Calculated properties

PuCmFe4 (P-3m1) by DFT (r2SCAN) → shear modulus 13 GPa, Young modulus 38 GPa
Al3 Ru1 (P4₂/mnm, tetragonal) by DFT (r2SCAN) → shear modulus 73.2 GPa, Young modulus 183 GPa
Bi1 Fr3 K1 Pt2 Sb3 (P2₁/m, monoclinic) by r2SCAN+rVV10 → shear modulus 8 GPa, Young modulus 22 GPa
B1 C2 Sr1 (Pnma, orthorhombic) by r2SCAN+rVV10 → shear modulus 49 GPa, Young modulus 125 GPa
MnFe2O4 (R-3) by r2SCAN+U → shear modulus 22 GPa, Young modulus 62 GPa
Sm2CuO4 (Cmce) by r2SCAN+U → shear modulus 58.4 GPa, Young modulus 152 GPa
GaGeAs2 (Cm) by DFT (r2SCAN) → shear modulus 30 GPa, Young modulus 75 GPa
Ir1 O4 Os1 (I4₁md, tetragonal) by DFT (r2SCAN) → shear modulus 109 GPa, Young modulus 293 GPa
Ge2 Mg2 O6 (C2, monoclinic) by DFT (r2SCAN) → shear modulus 31 GPa, Young modulus 82 GPa
LuTaRu4Sn2 (P4/mmm) by DFT (r2SCAN) → shear modulus 116 GPa, Young modulus 293 GPa
Ga1 Hf1 Mn3 Nb1 (P6₃mc, hexagonal) by DFT (r2SCAN) → shear modulus 91 GPa, Young modulus 208 GPa
Li5SbSe (P63/mmc) by DFT (r2SCAN) → shear modulus 27 GPa, Young modulus 62 GPa